{"formula": "Ga4HgSb4Se", "sg": "No. 160", "xc": "r2SCAN+rVV10", "stiffness coefficient c11 [GPa]": 99.5, "stiffness coefficient c12 [GPa]": 33.0, "stiffness coefficient c13 [GPa]": 29.5, "stiffness coefficient c33 [GPa]": 112, "stiffness coefficient c44 [GPa]": 26.3, "stiffness coefficient c14 [GPa]": -8.9}
{"formula": "PtYGe2", "sg": "No. 63", "xc": "r2SCAN", "Ge 4p electron count per atom (filled states)": 2.9, "DOS-weighted average of E − EF over occupied Ge 4p states [eV]": -3.90}
{"formula": "Sc2SbP", "sg": "P63/mmc", "xc": "r2SCAN", "first-neighbor distance r(Sc–P) [Å]": 2.69, "first-neighbor distance r(Sc–Sb) [Å]": 2.93}
{"formula": "Ti2Co6C", "sg": "Fm-3m", "xc": "r2SCAN", "electric field gradient (EFG) Vzz at titanium nuclei [×10²¹ V/m²]": 0.00, "electric field gradient (EFG) Vzz at cobalt nuclei [×10²¹ V/m²]": -0.14, "Co quadrupolar asymmetry parameter ηQ": 0.00, "abs(CQ) for Co [MHz]": 1.41, "highest Co NQR frequency [MHz]": 0.302, "electric field gradient (EFG) Vzz at carbon nuclei [×10²¹ V/m²]": 0.00}
{"formula": "C3H5N5O2", "sg": "No. 15", "xc": "r2SCAN+rVV10", "energy above the ground-state hull [meV/atom]": 235, "cohesive energy of the solid [eV atom⁻¹]": 4.57, "density [g/cm³]": 1.73}
{"formula": "LiBiBO3", "sg": "P-1", "xc": "r2SCAN", "electric field gradient (EFG) Vzz at lithium nuclei [×10²¹ V/m²]": -0.102, "Li quadrupolar asymmetry parameter ηQ": 0.94, "abs(CQ) for Li [MHz]": 0.098, "highest Li NQR frequency [MHz]": 0.056, "electric field gradient (EFG) Vzz at bismuth nuclei [×10²¹ V/m²]": -123, "Bi quadrupolar asymmetry parameter ηQ": 0.32}
{"formula": "Ni4La2LiSi3", "sg": "No. 115", "xc": "r2SCAN", "width of the hyperbolic region [eV]": 0.00, "average interband ε₂ between 800 and 2500 nm": 33}
{"formula": "In7Au4Mg3", "sg": "No. 12", "xc": "r2SCAN", "DOS(EF) (with SOC) [per eV per atom]": 0.33}
{"formula": "dimanganese nitride", "sg": "No. 12", "xc": "r2SCAN", "Bader partial charge averaged over Mn sites [e]": 0.79, "Bader partial charge averaged over N sites [e]": -1.58}
{"formula": "CsIClF", "sg": "R3m", "xc": "r2SCAN+rVV10 shifted to the HSE06 gap", "refractive index extrapolated to infinite wavelength": 1.80, "high-frequency relative permittivity": 3.25, "optical constant n at 589 nm": 1.85, "birefringence in the long-wavelength limit": 0.408, "birefringence Δn at 589 nm": 0.457, "Abbe number": 27}
{"formula": "Bi3Ag2LiS6", "sg": "No. 12", "xc": "r2SCAN", "atomic volume [Å³ per atom]": 22}
{"formula": "CuCo4Ti", "sg": "No. 216", "xc": "r2SCAN", "remark": "metallic, and in good metals electrons carry most of the heat", "Pugh ratio (K/G)": 2.75, "longitudinal sound velocity vL [km/s]": 5.73, "transverse speed of sound [km/s]": 2.83, "Debye-averaged speed of sound [km/s]": 3.18, "ΘD [K]": 413, "minimum phonon thermal conductivity [W/(m·K)]": 1.2}